* YScSi2O7 in C2, +1% biaxial strain in the (010) plane: PET-OMAD-S+D3(BJ) (machine-learned potential) energy relative to the unstrained cell 1.965 meV/atom, mean in-plane stress, positive in tension 2.619 GPa